Ta(110) (clean surface), ordered monolayer of the amine C6H7N (R-NH2 → RNH2*, R = phenyl), surface density 3.72 molecules per nm², 2 in each cell by rev-vdW-DF2 (remark: this kind of calculation missed its lab check; such changes were mostly too negative; a ring has leant over, and binds through its carbons) → ΔΦ -2.08 eV
initially clean anatase TiO2(001) after adsorption of 0.8 HF/nm², 1.28 nm^2 surface supercell by r²SCAN+rVV10 (remark: a rebuilt layer, which a real surface needn't reach; the starting surface has a lower form) → mean Bader charge per added hydrogen atom bonded to 1 O 0.61 e, d_H-O (avg.), added H bound to 1 O 0.967 Å